formula & system & method & remark & a-axis length [Å] & unit-cell parameter c [Å] \\
\hline
wurtzite GaN co-doped with Ca (16.7% of cation sites) and Si (16.7% of cation sites) & (0001) film at +2% biaxial strain, one quasi-random Ga32Ca8Si8N48 cell & r2SCAN+rVV10 & not checked against measurements & 3.298 & 5.133 \\